Formula	Space group	System	Method	Remark	Result
ZrC (zirconium carbide)	No. 225	in tension along [100], other stresses relaxed	DFT-r2SCAN	past the first instability in r2SCAN	volumetric strain at a tensile strain of 25% 18.3 %; volumetric strain at a tensile strain of 27.5% 20.2 %
CdS (cadmium sulfide)	No. 186	wurtzite structure, in shear on (0001) along [2-1-10], other stresses relaxed	DFT-r2SCAN	-	volume strain εV under 21% applied shear strain -2.2 %; volume strain εV under 24.5% applied shear strain -3.1 %; volume strain εV under 28% applied shear strain -4.2 %; volume strain εV under 29.8% applied shear strain -4.8 %; volume strain εV under 31.5% applied shear strain -5.4 %